Calculated properties

[optB86b-vdW] Ir₂MgO₆ in P4₂/mnm, neutral vacancy on the Ir sublattice, 36-atom cell, from the pure elements (remark: doubtful: it includes the strain energy of another functional's geometry): defect formation enthalpy ΔHf = 5.8 eV
[HSE06+D3(BJ)] ordered In₀.₈₇₅Ga₀.₁₂₅Te₀.₃₇₅Se₀.₆₂₅ in P3m1, substitutional P impurity at the Se site (site 2 of 5), 1 in 15 (remark: doubtful): net spin magnetic moment per cell = 0.500 μB, largest local magnetic moment (spin contribution) = 0.129 μB
[rSCAN] BaS in R3̄m, neutral vacancy on the Ba sublattice, under +0.8% of biaxial strain in the (111) plane, 32-atom cell (remark: doubtful: the moment doesn't fit the electron count, so bands are partly filled on this k-mesh): theoretical widest band gap in the vicinity of the Fermi level = 2.520 eV, theoretical energy gap between occupied and unoccupied states = 0.000 eV [lab value: undoped BaS (rock salt, Fm-3m): band gap = 3.8 eV]
[PET-MAD-S 1.6 (machine-learned potential)] NbRb₂Br₂I₄ in C2/m: bulk modulus K = 12 GPa
[DFT-HSE06] SnZnCs₂Te₄ (100) surface in I4̄2m, 4.5 Å film: theoretical bandgap energy = 2.3 eV
[DFT-r2SCAN] SnCd₂Pb₂Se₅ (100) surface in R3̄m, 10.7 Å film: IP = 4.5 eV
[DFT-PBEsol] InAuSc, slab cut parallel to the (112̄0) plane, about 9 Å thick: WF = 4.4 eV
[DFT-r2SCAN] GaCu₂Y₃Mg₃ in P31m, neutral Ga-on-Mg antisite defect, 27-atom cell, from the pure elements: defect formation enthalpy ΔHf = -0.8 eV
[DFT-PBEsol] CoTiSi in Pnma: density of electronic states g(E) within roughly 0.4 eV on either side of the Fermi level = 0.767 states/eV per atom
[DFT-HSE06] ordered Hf₃In₀.₅Al₀.₅ in P4/mmm: density of electronic states g(E) within roughly 0.4 eV on either side of the Fermi level = 0.663 states/eV per atom
[DFT-PBEsol] Pd₂ZrLaSb₂, slab cut parallel to the (112̄0) plane, about 9 Å thick (on the ordered crystal's own axes): WF = 3.7 eV
[DFT-r2SCAN] Sc4ZrN5 in Immm, (010) surface, 4.5 Å film: WF = 2.0 eV
[DFT-PBEsol] LaBaNO in Pmc2₁: modulus of rigidity (Hill average) = 12.40 GPa, aggregate Young's modulus Y (VRH) = 34.63 GPa, ν_VRH = 0.397
[DFT-r2SCAN] Cu₅Au₃ in Cmmm: density of electronic states g(E) within roughly 0.4 eV on either side of the Fermi level = 0.267 states/eV per atom
[DFT-HSE06] PtRuTa₂ in I4/mmm, substitutional Co impurity at the Ru site, 1 in 8: energy of substitution = 1.4 eV
[DFT (LDA)] Al₂YLa (110) surface in P4/mmm, 15.5 Å film: density of electronic states g(E) within roughly 0.2 eV on either side of the Fermi level = 0.547 states/eV per atom
[DFT-PBEsol] NaKCsP (101̄0) surface in P3̄m1, 9.0 Å film: IP = 1.9 eV
[DFT-HSE06] MgCa₅Te₄S₂ in C2/m (remark: doubtful: it includes the strain energy of another functional's geometry): formation energy per atom = -1.8 eV/atom
[TM] Y₄SrSe₅ in R3̄m, neutral vacancy on the Y sublattice (site 1 of 2), 30-atom cell: density of electronic states g(E) within roughly 0.4 eV on either side of the Fermi level = 0.357 states/eV per atom
[DFT-HSE06] NiRu₄Y₅ (101) surface in P4/mmm, 9.9 Å film (remark: doubtful: it includes the strain energy of another functional's geometry): surface energy = 2.0 J/m2
[DFT-PBEsol] minium (Pb₃O₄), substitutional Ir impurity at the Pb site (6-fold site), 1 in 12: energy of substitution = 0.5 eV
[DFT-PBEsol] AuPtW (101) surface in P4/nmm, 8.1 Å film: surface energy = 2.1 J/m2
[PET-OMat-S (machine-learned potential)] Sc6SbSe5 in C2/m: formation energy per atom = -1.5 eV/atom
[DFT-r2SCAN] RuO₂ in Pa3̄, substitutional Ag impurity at the Ru site, 1 in 8: density of electronic states g(E) within roughly 0.4 eV on either side of the Fermi level = 0.551 states/eV per atom